CaNb2O6 in C2/m, (001) surface, ending in half a plane of Ca over O by r2SCAN → outward relaxation of surface Ca atoms relative to the slab center -0.47 angstrom